{"compound": "monoclinic K₃EuAs₂O₈", "space_group": "P2₁/m, no. 11", "method": "r2SCAN", "nearest-neighbour As–O distance [Å]": 1.67, "nearest-neighbour Eu–O distance [Å]": 2.30, "nearest-neighbour K–O distance [Å]": 2.56}
{"compound": "triclinic Nb₂Ti₃Cr₃O₁₆", "space_group": "P1, no. 1", "method": "r2SCAN+U", "nearest-neighbour Cr–O distance [Å]": 1.84, "nearest-neighbour Nb–O distance [Å]": 1.88, "nearest-neighbour Ti–O distance [Å]": 1.89}
{"compound": "orthorhombic RhNi₂Mn₃As₃", "space_group": "Amm2, no. 38", "method": "r2SCAN", "nearest-neighbour Ni–As distance [Å]": 2.35, "nearest-neighbour Rh–As distance [Å]": 2.47, "nearest-neighbour Mn–As distance [Å]": 2.54}
{"compound": "orthorhombic RuNiLa₃", "space_group": "Pmmn, no. 59", "method": "r2SCAN", "nearest-neighbour Ni–Ru distance [Å]": 2.63, "nearest-neighbour La–Ru distance [Å]": 2.73, "nearest-neighbour La–Ni distance [Å]": 2.87}
{"compound": "Ca2PtAl4Ge2", "space_group": "I4/mmm", "method": "r2SCAN", "nearest-neighbour Pt–Al distance [Å]": 2.53, "nearest-neighbour Al–Ge distance [Å]": 2.73, "nearest-neighbour Ca–Ge distance [Å]": 3.07}
{"compound": "hexagonal Sn₃In", "space_group": "P6̄m2, no. 187", "method": "r2SCAN", "closest In–In contact distance [Å]": 3.33, "closest Sn–Sn contact distance [Å]": 3.33}
{"compound": "monoclinic CoTlKI₄", "space_group": "P2₁/m, no. 11", "method": "r2SCAN+U+rVV10", "nearest-neighbour Co–I distance [Å]": 2.60, "nearest-neighbour K–I distance [Å]": 3.46, "nearest-neighbour Tl–I distance [Å]": 3.51}
{"compound": "orthorhombic Cu₅La₂Si₃", "space_group": "Ibam, no. 72", "method": "r2SCAN", "nearest-neighbour Cu–Si distance [Å]": 2.38, "nearest-neighbour La–Cu distance [Å]": 3.13}
{"compound": "orthorhombic In₄IrS", "space_group": "Imma, no. 74", "method": "r2SCAN", "nearest-neighbour Ir–In distance [Å]": 2.69, "nearest-neighbour In–S distance [Å]": 2.70}
{"compound": "monoclinic Pt₂NiLa₆", "space_group": "P2₁/c, no. 14", "method": "r2SCAN", "nearest-neighbour La–Ni distance [Å]": 2.69, "nearest-neighbour La–Pt distance [Å]": 2.94}
{"compound": "C12H12Cu2N2O10", "space_group": "P-1", "method": "r2SCAN+rVV10", "nearest-neighbour H–O distance [Å]": 0.97, "nearest-neighbour H–C distance [Å]": 1.08, "nearest-neighbour C–O distance [Å]": 1.24, "nearest-neighbour N–C distance [Å]": 1.34, "nearest-neighbour Cu–O distance [Å]": 1.86}
{"compound": "cubic Ho₄Sb₃", "space_group": "I4̄3d, no. 220", "method": "r2SCAN+rVV10", "nearest-neighbour Ho–Sb distance [Å]": 3.03}
{"compound": "orthorhombic CaTlK₂Br₅", "space_group": "Cmc2₁, no. 36", "method": "r2SCAN+rVV10", "nearest-neighbour Ca–Br distance [Å]": 2.84, "nearest-neighbour Tl–Br distance [Å]": 3.14, "nearest-neighbour K–Br distance [Å]": 3.17}
{"compound": "orthorhombic InNi₂Nd", "space_group": "Pmma, no. 51", "method": "r2SCAN", "closest Ni–Ni contact distance [Å]": 2.52, "nearest-neighbour Ni–In distance [Å]": 2.62, "nearest-neighbour Nd–Ni distance [Å]": 2.70}
{"compound": "monoclinic GaAu₂Ba₂", "space_group": "C2/m, no. 12", "method": "r2SCAN", "nearest-neighbour Au–Ga distance [Å]": 2.58, "nearest-neighbour Ba–Au distance [Å]": 3.36, "nearest-neighbour Ba–Ga distance [Å]": 3.43}
{"compound": "orthorhombic Sn₂PtCs", "space_group": "Cmcm, no. 63", "method": "r2SCAN", "nearest-neighbour Pt–Sn distance [Å]": 2.73, "nearest-neighbour Cs–Sn distance [Å]": 3.83}
{"compound": "triclinic vanadium dioxyfluoride (VO₂F)", "space_group": "P1, no. 1", "method": "r2SCAN", "nearest-neighbour V–O distance [Å]": 1.61, "nearest-neighbour V–F distance [Å]": 1.83}
{"compound": "trigonal SnScKF₆", "space_group": "P3, no. 143", "method": "r2SCAN", "nearest-neighbour Sc–F distance [Å]": 1.97, "nearest-neighbour Sn–F distance [Å]": 2.22, "nearest-neighbour K–F distance [Å]": 2.64}
{"compound": "orthorhombic CrVAs₂", "space_group": "Pmc2₁, no. 26", "method": "r2SCAN", "nearest-neighbour V–As distance [Å]": 2.49, "nearest-neighbour Cr–As distance [Å]": 2.52}
{"compound": "tetragonal Bi₈Pt₃Sr₄", "space_group": "P4̄m2, no. 115", "method": "r2SCAN+rVV10", "nearest-neighbour Pt–Bi distance [Å]": 2.69, "closest Bi–Bi contact distance [Å]": 3.32, "nearest-neighbour Sr–Pt distance [Å]": 3.35}
{"compound": "NiIn10S10", "space_group": "Pbam", "method": "r2SCAN", "nearest-neighbour In–S distance [Å]": 2.41, "nearest-neighbour Ni–In distance [Å]": 2.49}
{"compound": "Ca6Mg2O", "space_group": "Fm-3m", "method": "r2SCAN", "nearest-neighbour Ca–O distance [Å]": 2.46, "nearest-neighbour Ca–Mg distance [Å]": 3.62}
{"compound": "monoclinic DySmNCl₃", "space_group": "C2/m, no. 12", "method": "r2SCAN+rVV10", "nearest-neighbour Dy–N distance [Å]": 2.22, "nearest-neighbour Sm–N distance [Å]": 2.34, "nearest-neighbour Dy–Cl distance [Å]": 2.74, "nearest-neighbour Sm–Cl distance [Å]": 2.81}
{"compound": "orthorhombic Ga₅CuLa₆", "space_group": "Cmmm, no. 65", "method": "r2SCAN", "nearest-neighbour La–Ga distance [Å]": 3.21, "nearest-neighbour La–Cu distance [Å]": 3.22}
{"compound": "orthorhombic CdPb₆TeO₁₀", "space_group": "C222₁, no. 20", "method": "r2SCAN", "nearest-neighbour Te–O distance [Å]": 1.94, "nearest-neighbour Pb–O distance [Å]": 2.19, "nearest-neighbour Cd–O distance [Å]": 2.23}
{"compound": "orthorhombic LaSiP₃", "space_group": "Pna2₁, no. 33", "method": "r2SCAN", "nearest-neighbour Si–P distance [Å]": 2.19, "closest P–P contact distance [Å]": 2.25, "nearest-neighbour La–P distance [Å]": 2.98}
{"compound": "rhombohedral ZnRh₂B", "space_group": "R3m, no. 160", "method": "r2SCAN", "nearest-neighbour Rh–B distance [Å]": 2.10, "nearest-neighbour Rh–Zn distance [Å]": 2.64}
{"compound": "rhombohedral AuFrH₂", "space_group": "R3̄m, no. 166", "method": "r2SCAN+rVV10", "nearest-neighbour Au–H distance [Å]": 1.64, "nearest-neighbour Fr–H distance [Å]": 3.07}
{"compound": "monoclinic CeSrLi₂Cl₈", "space_group": "P2/m, no. 10", "method": "r2SCAN+rVV10", "nearest-neighbour Li–Cl distance [Å]": 2.37, "nearest-neighbour Ce–Cl distance [Å]": 2.57, "nearest-neighbour Sr–Cl distance [Å]": 2.80}
{"compound": "orthorhombic In₅Co₂La", "space_group": "Immm, no. 71", "method": "r2SCAN", "nearest-neighbour Co–In distance [Å]": 2.55, "nearest-neighbour La–Co distance [Å]": 3.44}
{"compound": "Ti2Ga3", "space_group": "P4/m", "method": "r2SCAN", "closest Ga–Ga contact distance [Å]": 2.62, "nearest-neighbour Ti–Ga distance [Å]": 2.63}
{"compound": "orthorhombic ZnPdYCa", "space_group": "Amm2, no. 38", "method": "r2SCAN", "nearest-neighbour Pd–Zn distance [Å]": 2.67, "nearest-neighbour Y–Pd distance [Å]": 2.99, "nearest-neighbour Ca–Zn distance [Å]": 3.03}